Compound & Symmetry & System & Method & Result \\
\hline
Li10N3Br & P-6m2 & -1% biaxial strain in the (0001) plane & r2SCAN & strain energy 1.576 meV atom⁻¹; average in-plane normal stress (+ tensile, − compressive) -1.348 GPa \\
Cs2ZnF5 & P4/mmm & ε_biax = -2% in the (001) plane & r2SCAN+SOC & strain energy 1.518 meV atom⁻¹; average in-plane normal stress (+ tensile, − compressive) -0.619 GPa \\
AuSiAs & R3m & +3% uniaxial strain along [11-20], other dimensions held & r2SCAN+SOC & strain energy 6.607 meV atom⁻¹; axial stress under uniaxial loading (tensile positive) 3.030 GPa \\
ordered Ge0.25Si0.75 & P3m1 & ε_biax = -2.4% in the (0001) plane & PET-OMAD-S (machine-learned potential) & strain energy 14.75 meV atom⁻¹; average in-plane normal stress (+ tensile, − compressive) -5.005 GPa \\
C & R-3m & +2.4% uniaxial strain along [0001] & vdW-DF-C09 & strain energy 0.969 meV atom⁻¹; axial stress under uniaxial loading (tensile positive) 1.261 GPa \\
GaAl2As2Sb & Imm2 & +1.2% biaxial strain in the (010) plane & r2SCAN & strain energy 3.197 meV atom⁻¹; average in-plane normal stress (+ tensile, − compressive) 1.713 GPa \\
2H-SiC & P63mc & -1.5% [0001] uniaxial strain & AM05 & strain energy 4.082 meV atom⁻¹; axial stress under uniaxial loading (tensile positive) -8.174 GPa \\
Zn4SeS2Te & I-4 & ε_biax = -1% in the (100) plane & PET-MAD-S 1.6 (machine-learned potential) & strain energy 0.983 meV atom⁻¹; average in-plane normal stress (+ tensile, − compressive) -0.770 GPa \\
Au3InSb2 & I4/mmm & strained +1.8% in shear between [100] and [001] & SevenNet-l3i5 (machine-learned potential) & strain energy 0.139 meV atom⁻¹; shearing stress 0.108 GPa \\
ordered Cd0.6Hg0.4Se & R3m & ε_biax = +0.5% in the (10-10) plane & r2SCAN & strain energy 0.308 meV atom⁻¹; average in-plane normal stress (+ tensile, − compressive) 0.336 GPa \\
TiSiC2 & R3m & ε_biax = -1% in the (0001) plane & SCAN+rVV10 & strain energy 3.357 meV atom⁻¹; average in-plane normal stress (+ tensile, − compressive) -4.534 GPa \\
Hf2ZrSSe5 & Cm & ε_biax = +2% in the (001) plane & MACE-MPA-0+D3(BJ) (machine-learned potential) & strain energy 7.454 meV atom⁻¹; average in-plane normal stress (+ tensile, − compressive) 2.420 GPa \\
CdI2-type SiS2 & - & -0.5% [11-20] uniaxial strain & PBEsol+D3(BJ) & strain energy 0.283 meV atom⁻¹; axial stress under uniaxial loading (tensile positive) -1.099 GPa \\
Hf2GeS4Se2 & Cm & -0.5% [010] uniaxial strain & r2SCAN+rVV10 & strain energy 0.247 meV atom⁻¹; axial stress under uniaxial loading (tensile positive) -0.676 GPa \\
Sr2SiF8 & C2/m & +3% uniaxial strain along [001], other dimensions held & PBEsol & strain energy 4.951 meV atom⁻¹; axial stress under uniaxial loading (tensile positive) 3.574 GPa \\
Zr2N2O & I4/mmm & (001) in-plane biaxial strain of +1.6%, no out-of-plane cell relaxation & PBEsol & strain energy 8.573 meV atom⁻¹; average in-plane normal stress (+ tensile, − compressive) 4.859 GPa \\
HgZn3S2Se2 & Pm & +2% [100] uniaxial strain & MACE-MPA-0 (machine-learned potential) & strain energy 2.713 meV atom⁻¹; axial stress under uniaxial loading (tensile positive) 1.846 GPa \\
ScTaO4 & I-4m2 & -0.75% [001] uniaxial strain & r2SCAN & strain energy 0.373 meV atom⁻¹; axial stress under uniaxial loading (tensile positive) -1.027 GPa \\
MgHg3S2Te2 & R3m & ε_biax = -1% in the (0001) plane & MACE-MPA-0 (machine-learned potential) & strain energy 1.575 meV atom⁻¹; average in-plane normal stress (+ tensile, − compressive) -0.804 GPa \\
ST12 Ge & - & (001) in-plane biaxial strain of +3%, no out-of-plane cell relaxation & Tersoff (force field) & strain energy 15.00 meV atom⁻¹; average in-plane normal stress (+ tensile, − compressive) 3.520 GPa \\
YAu2Si2 & I4/mmm & strained +6.75% in shear between [110] and [001] & PET-MAD-S 1.6 (machine-learned potential) & strain energy 10.04 meV atom⁻¹; shearing stress 2.700 GPa \\
MgB2GeO6 & R-3 & ε_biax = +4.5% in the (11-20) plane & r2SCAN & strain energy 34.21 meV atom⁻¹; average in-plane normal stress (+ tensile, − compressive) 12.66 GPa \\
CsRbLiInH6 & P3m1 & ε_biax = +1.6% in the (0001) plane & r2SCAN & strain energy 1.223 meV atom⁻¹; average in-plane normal stress (+ tensile, − compressive) 0.689 GPa \\
AgAlSiSe4 & I-4 & -1% uniaxial strain along [001] & r2SCAN & strain energy 0.202 meV atom⁻¹; axial stress under uniaxial loading (tensile positive) -0.258 GPa \\
Ag2ScInS4 & I-4 & +3.6% shear strain between [001] and [100] & r2SCAN & strain energy 1.571 meV atom⁻¹; shearing stress 0.577 GPa \\
theta-Al2O3 & - & (001) in-plane biaxial strain of +2%, no out-of-plane cell relaxation & r2SCAN & strain energy 11.03 meV atom⁻¹; average in-plane normal stress (+ tensile, − compressive) 9.137 GPa \\
L12 PtNi3 & Pm-3m & (001) in-plane biaxial strain of +1.5%, no out-of-plane cell relaxation & PET-OMat-S (machine-learned potential) & strain energy 7.614 meV atom⁻¹; average in-plane normal stress (+ tensile, − compressive) 6.578 GPa \\
HfTi4Mn & C2/m & ε_biax = -3.6% in the (001) plane & MACE-MPA-0 (machine-learned potential) & strain energy 29.02 meV atom⁻¹; average in-plane normal stress (+ tensile, − compressive) -7.373 GPa \\
Ba2AgAuSb2 & Pc & ε = +1% along [100], all other strain components zero & PBEsol & strain energy 0.693 meV atom⁻¹; axial stress under uniaxial loading (tensile positive) 0.720 GPa \\
Ti2W3 & R-3m & ε_biax = +2% in the (0001) plane & EAM (force field) & strain energy 16.42 meV atom⁻¹; average in-plane normal stress (+ tensile, − compressive) 7.719 GPa \\
B1 InN & - & -1% [111] uniaxial strain & r2SCAN+rVV10 & strain energy 1.380 meV atom⁻¹; axial stress under uniaxial loading (tensile positive) -3.206 GPa \\
ZrIrSb & F-43m & -2.4% biaxial strain in the (001) plane & LDA & strain energy 21.30 meV atom⁻¹; average in-plane normal stress (+ tensile, − compressive) -7.036 GPa \\